Computed values

When CaC2N2S2 (C2/c, no. 15) is calculated with r2SCAN, the calculated band gap is 3.83 eV.
When the (101) face of WRh2 (I41/amd, no. 141) (d_slab = 7.6 Å) is calculated with PBEsol, the calculated band gap is 0.00 eV.